isolated neutral Ag–Ir atom pair, lowest unrestricted SCF solution located; scalar-relativistic r²SCAN; net number of unpaired spins (2.2 Å apart) 2; net number of unpaired spins (2.4 Å apart) 2
polar orthorhombic ZrO2 (space group 29) with a cation-site Ti fraction of 12.5%, film orientation (001), -2% biaxial strain, Zr28Ti4O64 simulation cell, one quasi-random structure; HSE06 on r²SCAN+rVV10 geometries (remark: not checked against measurements); calculated band gap (counting any defect levels) 4.63 eV
the gas-phase reaction Ta(NtBu)(OiPr)3 → Ta(NtBu)H(OiPr)2 + Me2CO; ωB97M-V//PBE0-D3(BJ) (remark: not checked against measurements); reaction enthalpy at 298 K 195.8 kJ/mol; Gibbs energy of reaction at 298 K and 1 bar 134 kJ/mol; Gibbs energy of reaction at 500 K and 1 bar 90 kJ/mol; Gibbs energy of reaction at 700 K and 1 bar 47 kJ/mol
Al3Sc [Pm-3m], C trapped at a vacancy of Sc, C next to 4 Al and 1 Sc; r2SCAN; shortest C-Al distance 1.98 Å; shortest C-Sc distance 2.25 Å; distance of C from the nearest ideal Sc site (a vacated one) 1.93 Å
CoCl2(10-14), ligand transfer Cl* + HCOOH → HCOO* + HCl, which hands HCOO to a top Co atom (originally bonded to 5 Cl), 1.49 nm² cell; RPBE//r²SCAN+rVV10 (remark: r2SCAN+rVV10 missed its lab check on barriers); activation barrier (from the adsorbed state) 1.14 eV; transition-state energy (relative to the separated reactants) 0.91 eV; reverse barrier (from the adsorbed products) 0.10 eV; overall barrier (largest rise from any state to a later one, desorption included) 1.14 eV
bare NiSi (010) substrate (Pnma axes, b < a, c), Cl atom (bonded to Si of the surface) of reacted HCl (split into Cl (on Si) and H (on Si)), surface coverage 0.89 nm⁻²; r²SCAN on r²SCAN+rVV10 geometries (remark: the thin slab distorts; the surface is metastable, as it has a lower form; other products may be lower); Bader charge of Cl (ground state) -0.76 e; Bader charge of Cl (with the core hole, counting its charge) -0.08 e; adsorbate's gain of Bader electrons with the core hole (which overstates the charge transfer) 0.32
β-Si3N4 [P63/m], Ge on N's site, charge +2, spin 1/2, on the N site with 3 Si at a mean 1.73 Å, about C1 symmetry, nucleus: Si with 3 N at 1.68 to 1.70 Å and 1 Ge at 2.35 Å, 2.35 Å from the atom with the most spin; r²SCAN on HSE06 geometries (remark: this charge is never the stable one; the isotropic part lacks core polarization); isotropic ²⁹Si hyperfine coupling a -64.6 MHz; axial ²⁹Si hyperfine coupling b (A∥ = a + 2b) -16.4 MHz
AsH3/bixbyite-Y2O3(111) (clean surface), coverage 0.52 per nm², reacted: split into AsH2 (on Y) and H (on O), 1 As-H bond opened; HSE06-D3//r²SCAN+rVV10 (remark: not checked against measurements; other products may be lower); reactive adsorption energy from the gas (negative if exothermic) -2.11 eV
shorted parallel-plate capacitor made of (0001)-oriented WZ Al0.67Sc0.33N and (111)-oriented, titanium-terminated TiN electrodes, 8 cation planes thick, ordered alloy with zigzag chains of the rarer cation, at +2% biaxial strain, rock-salt TiN strained to fit the film, abrupt single-domain model, planes counted from the interface that the polarization points away from; r²SCAN+rVV10 (remark: not checked against measurements); mean cation Bader charge in cation plane 7 2.23 e; mean cation Bader charge in cation plane 8 1.74 e
HF adsorbed on Si-terminated NiSi2(111); RPBE//rev-vdW-DF2 (remark: the same calculation in rev-vdW-DF2 missed its lab check); adsorption energy (negative if bound) -0.06 eV
HfSiO4 [I41/amd], interstitial H, charge 0, spin 1/2, about C2 symmetry, nucleus: H with 2 Si at 1.91 Å and 4 O at 1.92 to 2.04 Å, part of the defect and with the most spin; HSE06 (remark: this charge is never the stable one); principal ¹H hyperfine value (smallest in size) 1224 MHz; principal ¹H hyperfine value (middle in size) 1242 MHz; principal ¹H hyperfine value (largest in size) 1243 MHz
hexagonal titanium [P63/mmc, no. 194], Ga substituting for Ti at an ⟨a⟩-type edge dislocation on the prismatic plane, b = 1/3⟨11-20⟩, line direction [0001], slip plane (1-100), one defect per 9.2 Å of dislocation line; RPBE on PBEsol geometries (remark: the same calculation in r2SCAN missed its lab check in other metals); binding energy to the dislocation (positive if they attract) 0.37 eV
Ru(0001) with 1.0 Cl per nm² on its terrace, etch step *RuCl3 + *Cl → RuCl4(g) (the Ru is an adatom, and takes Cl from the terrace), 1.01 nm² cell; rev-vdW-DF2//r²SCAN+rVV10 (remark: not checked against measurements; the initial surface has a lower form); reaction energy (to the adsorbed product in its lowest form found) -0.16 eV
an isolated pair of neutral P and Pd atoms, lowest electronic state found, classical scattering by the repulsive part of the potential, Pd striking P at rest, by laboratory energy; scalar-relativistic r²SCAN (remark: not checked against measurements); nuclear stopping cross section (at 444 eV) 558 eV Å²; nuclear stopping cross section (at 1331 eV) 1070 eV Å²; nuclear stopping cross section (at 4436 eV) 1840 eV Å²; nuclear stopping cross section (at 13307 eV) 2670 eV Å²
isolated neutral Ca–Sc atom pair, lowest electronic state found, classical scattering, repulsive part of the potential, Ca projectile on a stationary Sc target, lab-frame energy; scalar-relativistic r²SCAN (remark: not checked against measurements); nuclear stopping cross section (at 189 eV) 328 eV Å²; nuclear stopping cross section (at 567 eV) 557 eV Å²; nuclear stopping cross section (at 1891 eV) 908 eV Å²; nuclear stopping cross section (at 5674 eV) 1230 eV Å²
C54-titanium disilicide, Ga_Ti–V_Ti complex, most stable configuration on the diffusion path; r2SCAN (remark: not checked against measurements); relaxation volume -0.2 Å³